DFT results

Within LAK on r2SCAN geometries, an O atom (bonded to 2 In and 1 Ga; 3.40 Å from the defect) at an O vacancy (charge +2; the missing O was bonded to 2 In and 1 Ga; nearest metals In at 2.2 Å, Ga at 2.3 Å, In at 2.4 Å, In at 3.3 Å and Ga at 3.6 Å) in amorphous InGaZnO4 of low density (5.53 g/cm³) (remark: such values missed their lab check; a learned potential made the glass) is found to have a quadrupole coupling C_Q of ¹⁷O of 4.18 MHz.